Computed values

With HSE06, we obtain for intermetallic VSn [R-3m] (remark: doubtful: it includes the strain energy of another functional's geometry) an energy per atom referenced to the P6/mmm structure of 450.0 meV per atom.
Calculations on intermetallic TiCu2 [Cmcm] with SevenNet-l3i5 (machine-learned potential) yield an energy per atom referenced to the P6/mmm structure of -9.94 meV per atom.
With RPA@r2SCAN, we obtain for intermetallic ScZn2 [Cmmm] an energy per atom referenced to the P6/mmm structure of 1.51 meV per atom.